Simulation summary

Compound, Symmetry, Case, Theory, Remark, Result
PdCu2, No. 139, -, DFT-r2SCAN, -, lattice constant a 2.921 angstrom; unit cell dimension c 8.879 angstrom
TiVMoPt, No. 216, "(1 1 0) slab, film thickness 4.3 Å", DFT-PBEsol, -, density of states within about 0.2 eV of the Fermi energy 1.086 states/eV per atom
ZrOsAs, No. 189, "(10-10) slab, film thickness 22.7 Å", rev-vdW-DF2, -, vacuum work function 3.93 eV
Ba2CoB2O6, C2/m, -, DFT-PBEsol, not the ground state, magnetic moment per atom 0.27 Bohr magnetons per atom
BaLa2ZnS5, No. 140, "point defect Sr_La, 1 of 8 replaced", AM05, doubtful: it includes the strain energy of another functional's geometry, substitutional energy 2.01 eV
Sr2AuGe3, No. 69, "neutral point defect V_Ge (site 2 of 2), 24-atom supercell, referenced to the pure elements", PET-OMat-S (machine-learned potential), -, E_form 1.21 eV
Hf2MoGa5, I4/mmm, "neutral Mo vacancy, 32-atom cell, from the pure elements", SOGGA11, doubtful: it includes the strain energy of another functional's geometry, E_form -0.31 eV
trirutile-type nickel tantalate, -, "point defect Mn_Ni, 1 of 4 replaced", DSH, -, calculated maximum gap around the Fermi energy 4.013 eV; calculated ε(lowest unoccupied) − ε(highest occupied) 4.013 eV; total spin magnetic moment of the cell 11 Bohr magnetons; maximum spin magnetic moment on a single atom 4.445 Bohr magnetons